Computed values

r2SCAN+rVV10 gives Ag4PtSe3 [C2/m] an atomic volume of 20.3 Å³/atom.

r2SCAN+rVV10 gives YBi2SbTe6 [P21/m] an atomic volume of 34.7 Å³/atom.

r2SCAN+rVV10 predicts that Ag2ScCl7 [C2/m] has a total magnetic moment per atom of 0.00 μB per atom.

r²SCAN predicts that LaRhB [Pmma] has a calculated bandgap energy of 0.00 eV.